harmonic transition-state theory on RPBE//rev-vdW-DF2 predicts that the reaction Co(iPr-dad)2* → Co(CH3CH(CH3)NCHCNCH(CH3)CH3)(iPr-dad)* + H* on Co/Si-terminated CoSi(100) precovered with 2.6 CH3 per nm² (1.56 nm² cell, iPr-dad: 1,4-diisopropyl-1,4-diazabutadiene) (remark: any barrier to entering the layer is left out; may be too fast, as any rise to the separated fragments isn't counted) has a log10 of the reactive uptake coefficient at 300 °C, excluding site blocking by the layer of -21.1.
harmonic transition-state theory on optB88-vdW//rev-vdW-DF2 predicts that the reaction Co(Me-amd)2* → Co(CH3NC(CH2)NCH3)(Me-amd)* + H* on Si-terminated CoSi2(111) precovered with 2.7 N(CH3)2 per nm² (1.49 nm² cell, Me-amd: N,N'-dimethylacetamidinate) (remark: the same calculation in rev-vdW-DF2 missed its lab check on clean surfaces' barriers; may be too fast, as any rise to the separated fragments isn't counted) has a log10 of the reactive uptake coefficient at 300 °C, excluding site blocking by the layer of 0.0.
harmonic transition-state theory on rev-vdW-DF2 predicts that the reaction I2* → 2 I* on Ni/Si-terminated NiSi(111) precovered with 13.0 O per nm² (1.16 nm² cell) (remark: this method missed its lab check on clean surfaces' barriers; the layer has a lower arrangement that the search missed; the surface itself rearranges; counts from the reactant's rearranged layer; the top may be too high, as its layer is in a higher form than the reactant's; may include a further rebuilding of the surface; any barrier to entering the layer is left out; only an estimate, as no saddle converged) has a log10 of the reactive uptake coefficient at 300 °C, excluding site blocking by the layer of 0.0.
harmonic transition-state theory on optB88-vdW//rev-vdW-DF2 predicts that the reaction RuCp2* → Ru(cyclo[CCHCHCHCH])(Cp)* + H* on Ru(10-15) precovered with 8.9 NH per nm² (1.69 nm² cell) (remark: the same calculation in rev-vdW-DF2 missed its lab check on clean surfaces' barriers; any barrier to entering the layer is left out; may be too fast, as any rise to the separated fragments isn't counted) has a log10 of the reactive uptake coefficient at 300 °C, excluding site blocking by the layer of -0.8.
harmonic transition-state theory on optB88-vdW//rev-vdW-DF2 predicts that the decomposition of surface-bound MoOF4 to surface-bound MoOF3 and F on Mo(110) with 7.1 coadsorbed CH3 per nm² (1.12 nm² cell) (remark: the same calculation in rev-vdW-DF2 missed its lab check on clean surfaces' barriers; the barrier may be too high, as the path starts above the reactants' lowest state; the layer rearranges into a higher form than its reference, and a lower one may exist; any barrier to entering the layer is left out; may be too fast, as any rise to the separated fragments isn't counted) has a log10 of the reactive uptake coefficient at 300 °C, excluding site blocking by the layer of 0.0.
harmonic transition-state theory on r2SCAN+rVV10//rev-vdW-DF2 gives Al(CH3)2Cl* → Al(CH3)Cl* + CH3* on Al/Ni-terminated NiAl(110) with 22.4 Ni/nm² preadsorbed (0.94 nm² cell) (remark: the same calculation in rev-vdW-DF2 missed its lab check on clean surfaces' barriers; the surface itself rearranges; may include the slab's own magnetism; may be too fast, as any rise to the separated fragments isn't counted) a log10 of the reaction probability per gas-surface collision at 300 °C of 0.0.
harmonic transition-state theory on rev-vdW-DF2 gives AlI3* → AlI2* + I* on the Al-terminated Al3Ti(110) surface with 3.6 N(CH3)2/nm² preadsorbed (1.4 nm² cell) (remark: this method missed its lab check on clean surfaces' barriers; the barrier may be too high, as the path starts above the reactants' lowest state; the saddle has no imaginary mode on a rigid slab; the layer rearranges into a higher form than its reference, and a lower one may exist; may be too fast, as any rise to the separated fragments isn't counted) a log10 of the reactive uptake coefficient at 300 °C, excluding site blocking by the layer of -2.4.
harmonic transition-state theory on optB88-vdW//rev-vdW-DF2 predicts that the reaction Si2H6* → SiH3SiH2* + H* on Si-terminated NbSi2(10-12) precovered with 7.8 CH3O per nm² (1.53 nm² cell) (remark: the same calculation in rev-vdW-DF2 missed its lab check on clean surfaces' barriers; the surface itself rearranges; the barrier may be far too high, as the top wasn't joined to the reactant; no saddle, as the path falls straight to the products) has a log10 of the reactive uptake coefficient at 300 °C, excluding site blocking by the layer of -13.4.